compound & space group & system & theory & remark & result \\
\hline
rhombohedral ordered In$_{0.8}$Al$_{0.2}$N & R3m & -3% strain applied along the [1$\bar{1}$00] axis & HISS & - & computed min. direct gap 1.688 eV; strain energy per atom 7.568 meV per atom; uniaxial stress (+ tensile, − compressive) -5.524 GPa \\
orthorhombic AsP$_2$Ta$_3$ & Fdd2 & - & DFT (PBEsol) & - & elastic-constant Debye temperature T$_D$ 416.4 K \\
tetragonal Cr$_2$La$_2$O$_3$S$_2$ & I4/mmm & - & r2SCAN+rVV10 & not the ground state & formation energy from the elements -2.5 eV atom⁻¹ \\
orthorhombic CdSe$_3$Zn$_2$ & Imm2 & - & Hartree-Fock & - & computed band-gap energy 8.3 eV \\
Sc2ZnGeN4 & I-4 & +2.4% biaxial strain in the (110) plane, other dimensions held & DFT (r2SCAN) & - & mean NN distance 1.982 Å; shortest N nearest-neighbour distance 1.903 Å; longest N bond length in the first coordination shell 2.142 Å \\
tetragonal InNbO$_4$ & I$\bar{4}$m2 & - & DFT (LDA) & - & computed band-gap energy 2.0 eV \\
cubic Al$_3$Ge & Pm$\bar{3}$m & - & HSE12 & - & computed band-gap energy 0.0 eV \\
Ba5N2S2 & C2/m & - & hybrid DFT (HSE06) & - & m$_h$* (harmonic average over directions) 2.103 mₑ; Voigt–Reuss–Hill shear modulus 15.15 GPa; E$_{Hill}$ 40.36 GPa; ω$_{max}$(Γ) of the simulation cell 352.4 1/cm; Hill-averaged Poisson ratio 0.332; longitudinal wave speed c$_L$ in a polycrystal 3.537 km/s \\